Computed values

DFT-HSE06 run on rubidium protactinium tungsten oxide (Rb₂PaWO₆) (space group Fm3̄m, No. 225) finished: magnitude of the largest W magnetic moment within atomic spheres = 0.49 Bohr magnetons, magnitude of the largest Pa magnetic moment within atomic spheres = 0.11 Bohr magnetons
DFT-HSE06 run on SrPtSbO₆ (space group P312, No. 149) finished: magnitude of the largest Pt magnetic moment within atomic spheres = 0.40 Bohr magnetons, magnitude of the largest O magnetic moment within atomic spheres = 0.19 Bohr magnetons
DFT-HSE06 run on potassium cadmium zinc fluoride (KCdZnF₆) (space group P312, No. 149) finished: magnitude of the largest Zn magnetic moment within atomic spheres = 0.28 Bohr magnetons, magnitude of the largest F magnetic moment within atomic spheres = 0.12 Bohr magnetons
DFT-HSE06 run on MnCr₂SbO₈ (space group Cmmm, No. 65) finished: magnitude of the largest Mn magnetic moment within atomic spheres = 2.66 Bohr magnetons, magnitude of the largest Cr magnetic moment within atomic spheres = 2.31 Bohr magnetons, magnitude of the largest O magnetic moment within atomic spheres = 0.31 Bohr magnetons
DFT-HSE06 run on potassium lithium copper chloride (KLi₄Cu₃Cl₁₂) (space group Im3̄, No. 204) finished: magnitude of the largest Cu magnetic moment within atomic spheres = 0.64 Bohr magnetons
DFT-HSE06 run on magnesium cobalt iron oxide (MgCoFeO₄) (space group P4₁22, No. 91) finished: magnitude of the largest Fe magnetic moment within atomic spheres = 3.83 Bohr magnetons, magnitude of the largest O magnetic moment within atomic spheres = 0.15 Bohr magnetons
DFT-HSE06 run on KMnH₂Cl₈ (space group P1̄, No. 2) finished: magnitude of the largest Mn magnetic moment within atomic spheres = 3.12 Bohr magnetons, magnitude of the largest Cl magnetic moment within atomic spheres = 0.41 Bohr magnetons
DFT-HSE06 run on sodium strontium cadmium fluoride (NaSrCdF₆) (space group P312, No. 149) finished: magnitude of the largest Cd magnetic moment within atomic spheres = 0.22 Bohr magnetons, magnitude of the largest F magnetic moment within atomic spheres = 0.14 Bohr magnetons